First-principles data

binary-encounter-Bethe (BEB) theory on G0W0 levels//ωB97X-D3(BJ) gives gaseous SiF2(NMe2) (name: (dimethylamido)difluorosilicon) (remark: not checked against measurements) an electron energy at the ionization cross section maximum of 85 eV.
binary-encounter-Bethe (BEB) theory on G0W0 levels//ωB97X-D3(BJ) predicts that gaseous BH2Br (name: bromoborane) (remark: not checked against measurements) has an electron energy at the ionization cross section maximum of 63 eV.